First-principles data

## 4H-SiC, Al substituting for C, 4H, h-site C, charge +3, 2 unpaired electrons, Al off-site, interstitial-plus-vacancy-like, no free-carrier scattering, 1×10²⁰ cm⁻³, 300 K, RTA
PBEsol (partly with r2SCAN force constants) + T-matrix and Boltzmann transport results
remark: the same calculation in r2SCAN missed its lab check on dopants that give free carriers; the defect's scattering is probably a little low; leaves out scattering by the defect's spin or reorientation; from a small supercell, whose images affect the defect strongly
phonon frequency f_50 at 50% of the accumulated κph: 2.0 THz
phonon mean free path (MFP) at which cumulative κ reaches 50% of the total: 1600 nm

## InP, Cl substituting for P, q = 0, Cl displaced into an interstitial–vacancy-like geometry, n_def = 1 × 10²⁰ cm⁻³, T = 300 K, BTE-RTA
PBEsol (partly with r2SCAN force constants) + T-matrix and Boltzmann transport results
remark: the same calculation in r2SCAN missed its lab check; rough, as an atom is too loosely held to be harmonic
phonon frequency f_50 at 50% of the accumulated κph: 0.74 THz
phonon mean free path (MFP) at which cumulative κ reaches 50% of the total: 230 nm